asymmetric 52.2° grain boundary (3 -4 0)/(2 -11 10) (Σ75) in fcc Ir by PBEsol + SOC + Landauer transport (remark: the same calculation in r2SCAN missed its lab check) -> resistance-area product 0.612 fΩ m², average reflection probability R for electrons incident from the (3 -4 0) grain 54.5 %, average reflection probability R for electrons incident from the (2 -11 10) grain 53.9 %, area-normalised Landauer conductance, G/A 0.8862 ×10¹⁵ S/m²
near-surface H diffusion into the Si-terminated NiSi2(111) slab, from the most stable adsorbed state of H to its most stable absorbed state at depth ≤ 2.58 Å, at 2.0 atoms/nm², tunneling ignored by RPBE + harmonic transition-state theory on rescaled rev-vdW-DF2 geometries and vibrations (remark: not checked against measurements) -> log₁₀(k/s⁻¹) at 200 °C -4.8, log₁₀(k/s⁻¹) at 300 °C -1.7, log₁₀(k/s⁻¹) at 400 °C 0.5
amorphous indium gallium zinc oxide with an atomic ratio of In:Ga:Zn = 4:1:1, O atom (bonded to 3 In; 2.46 Å from the defect) at an O vacancy holding two H (charge +2; as one H on metal and a hydroxyl; the missing O was bonded to 4 In; nearest metals In at 2.1 Å, In at 2.2 Å, In at 2.3 Å, In at 2.7 Å and In at 3.6 Å) by DFT-r2SCAN (remark: such values missed their lab check; a learned potential made the glass; includes a lasting rearrangement of the glass) -> ¹⁷O C_Q 5.45 MHz, quadrupole asymmetry parameter η 0.52
amorphous Ga-Zn mixed oxide with a molar Ga-to-Zn ratio of 1:2, O atom (neighbours Ga at 1.82 Å (which has 3 O), Zn at 1.96 Å (5 O), Zn at 2.04 Å (4 O); 3.03 Å from the defect) at an O vacancy (charge +1; the missing O was bonded to 1 Ga and 2 Zn; nearest metals Zn at 1.4 Å, Ga at 1.8 Å, Zn at 3.0 Å, Zn at 3.3 Å and Ga at 3.4 Å) by DFT-r2SCAN (remark: a learned potential made the glass; this form is never the stable one in HSE06) -> s-projected atomic spin population (PAW sphere) 0.004 electrons, p spin population ρ_p inside the atom's PAW sphere 0.055 electrons
gas-phase dissociative ionization e⁻ + Sn(OH)(acac) → Sn(OH)⁺ + acac + 2 e⁻, acac: acetylacetonato by B2GP-PLYP-D3(BJ)//ωB97X-D3(BJ) (remark: not checked against measurements) -> E_th (thermochemical, 0 K) 10.72 eV
H adatom overlayer on Mo(110), slab area 1.12 × 10⁻¹⁴ cm² per cell by optB88-vdW//rev-vdW-DF2 (remark: at best metastable in rev-vdW-DF2) -> mean energy of formation per adsorbate from H2(g) at 22.3 per nm² -0.39 eV, mean energy of formation per adsorbate from H2(g) at 23.2 per nm² -0.36 eV
near-interface N dangling bond back-bonded to two Si for Si3N4 on Si(001), 1.6 Å into the amorphous Si3N4 from interface 2, total charge 0, reaction: N-H → bare N + H in a nearby bond by RPBE (remark: one path at one site in one model; not checked against measurements) -> forward energy barrier 2.78 eV, reverse energy barrier 0.79 eV, reaction energy (negative = exothermic) 1.99 eV
diamond cubic Si (Fd-3m), interstitial N, neutral, 1 unpaired electron by r²SCAN + T-matrix and Boltzmann transport (remark: this method missed its lab check; leaves out scattering by the defect's spin or reorientation) -> concentration of defects at which the phonon thermal conductivity at 300 K falls by 10% 1e+19 per cm³, concentration of defects at which the phonon thermal conductivity at 300 K falls by 50% 2e+20 per cm³
bare W(110), H2 adsorbed on a full inhibitor layer of hexafluoroacetylacetone (enol) (bound by Hhfac → C5HO2F6* + ½ H2; 2.0 per nm²), 1.48 nm² cell, gas at 10 Pa by transition-state theory on rev-vdW-DF2//r²SCAN+rVV10 (remark: r2SCAN+rVV10 missed its lab check on layers' densities and losses; the adsorbed molecule has a nearly broken bond) -> log10 θ_eq of the intact molecule at 250 °C, neglecting reactions -5.7
bare Si(001)-2×1 surface, reaction BH3(g) → BH2* + H* (dissociative adsorption; BH2 goes to the Ge atom and H to the Si atom) at neighbouring atoms of two dimers in one row (bare Si and bare Ge), slab model with a 2.36 nm² lateral cell by r²SCAN+rVV10 (remark: the saddle covers only a later part of the step) -> d(B–Ge) at the TS (bond formed) 2.10 Å, d(H–Si) at the TS (bond formed) 1.58 Å, R(B-H) in the transition-state geometry, bond broken 1.77 Å, lower-bound estimate of the transition structure's imaginary frequency 341 cm-1
cubic zinc-blende AlN with 83.3% of the cations substituted by Ga, no applied stress, one SQS realization with cell contents Ga40Al8N48 by DFT-r2SCAN -> a-axis lattice parameter 4.477 Å
amorphous Ga2O3, O atom (neighbours Ga at 1.82 Å (which has 4 O), Ga at 1.88 Å (5 O), Ga at 1.97 Å (6 O)), defect-free, quenched sample 2, 1 eV broadening, energy scale calibrated to ZnO's measured peak by r²SCAN with half a core hole (remark: not checked against measurements; a learned potential made the glass) -> maximum cross-section σ_max of the 1st of 3 O K-edge absorption peaks 1.33 Mb, σ_abs at O K-edge peak 2 of 3 0.98 Mb, σ_peak (O K-edge XAS, peak 3 of 3) 0.71 Mb
dissociation of adsorbed C2H2 into 2 adsorbed CH on Rh(111) at a N precoverage of 4.0 nm⁻², slab area 1.01 × 10⁻¹⁴ cm² per cell by RPBE//rev-vdW-DF2 (remark: not checked against measurements) -> ΔE_r (each adsorbed species calculated separately) -0.12 eV
gas-phase reaction cyclo[C(CH2CH3)CH2CH2CH2CH2CH] → cyclo[C(CH2)CH2CH2CH2CH2CH] + CH3 by rev-vdW-DF2//PBE0-D3(BJ) -> heat of reaction, ΔH, at 298 K 303.0 kJ mol⁻¹
α-cristobalite SiO2(101) surface with 4.9 single silanol groups per nm², O atom (in C4H11HfO3; bonded to C and Hf; one of 2 alike) of the adsorbed product of the step O-Hf(OEt)3* + H2O → O-Hf(OH)(OEt)2* + EtOH (earlier: Hf(OEt)4 monomer binds at O-H and loses OEt as EtOH), 0.61 nm⁻² coverage by r²SCAN on r²SCAN+rVV10 geometries (remark: the product may have lower forms) -> ground-state Bader charge of O -1.22 e, Bader charge on O in the core-hole state, including the charge of the hole -0.69 e, Bader electrons gained by the adsorbate upon core-hole creation (overestimates the charge transfer) 0.14
pair of neutral Cr and Pb atoms in vacuum, most stable electronic state found, plus sign indicates excess positive charge on the Pb side by scalar-relativistic r²SCAN -> electric dipole moment at an internuclear distance of 2.2 Å -2.39 D, electric dipole moment at an internuclear distance of 2.4 Å -2.08 D